ZnCdSn2P2As2 (C2, No. 5) (+2% uniaxial strain along [001]) was studied in r2SCAN0, where its computed lowest direct band-gap energy E_dir equals 1.615 eV.
CuAlGaS3Br (Cm, No. 8) (+1.5% shear strain between [001] and [010]) was studied in r2SCAN+D3(BJ), where its computed lowest direct band-gap energy E_dir equals 1.532 eV.
Within DFT-HSE06, Mg2TiO4 (C2/m, No. 12) (on the lattice of Mg2ZrO4) is found to have a computed lowest direct band-gap energy E_dir of 4.094 eV.
Cs2WO2S2 (C2/c, No. 15) (-1.5% biaxial strain in the (001) plane) was studied in DFT-PBEsol, where its computed lowest direct band-gap energy E_dir equals 2.839 eV.
Within DFT-HSE06, Ca4MgTe5 (Immm) is found to have a computed lowest direct band-gap energy E_dir of 2.656 eV.
Mg3ZnSi2O8 (P-3m1, No. 164) was studied in DSH, where its computed lowest direct band-gap energy E_dir equals 8.195 eV.
Al2PAs (Pmc2_1, No. 26) (at 4 GPa) was studied in DD-RSH-CAM, where its computed lowest direct band-gap energy E_dir equals 2.522 eV.
HfSnS4 (P-3m1, No. 164) (+1.5% biaxial strain in the (0001) plane) was studied in CAM-B3LYP, where its computed lowest direct band-gap energy E_dir equals 5.479 eV.
RbPbIrH6 (P3m1, No. 156) was studied in DFT-PBEsol, where its computed lowest direct band-gap energy E_dir equals 2.129 eV.
Within vdW-DF3-opt1, Ca2SnO4 (Pbam) (at 9 GPa) is found to have a computed lowest direct band-gap energy E_dir of 3.105 eV. Experiment gives Ca2SnO4 (Pbam) at ambient pressure a band gap of 5.05 eV.
Within GLLB-SC, Cd5ZnS6 (P3m1, No. 156) is found to have a computed lowest direct band-gap energy E_dir of 2.349 eV.
Within PBEsol+D3, Li2BaS2 (I4/mmm, No. 139) is found to have a computed lowest direct band-gap energy E_dir of 1.679 eV.
Within evGW0@r2SCAN, Cu2GeSSe2 (Cmc2_1, No. 36) is found to have a computed lowest direct band-gap energy E_dir of 0.546 eV.
Sn2PtS3Se3 (P3m1, No. 156) (+1.2% uniaxial strain along [0001]) was studied in r2SCAN+rVV10, where its computed lowest direct band-gap energy E_dir equals 1.410 eV.
HgCdSe2 (P3m1, No. 156) was studied in DFT-HSE06, where its computed lowest direct band-gap energy E_dir equals 0.500 eV.
AuBr3 (P-1, No. 2) was studied in HSE06+D3, where its computed lowest direct band-gap energy E_dir equals 1.901 eV.